Simulation summary

formula & symmetry & method & permittivity at 633 nm (ε1) & permittivity at 633 nm (ε2) \\
\hline
LaFe$_2$B$_2$ & I4/mmm, #139 & r2SCAN & 4.5 & 14 \\
SrRhCuZn & R3m, #160 & r2SCAN & -3.0 & 14 \\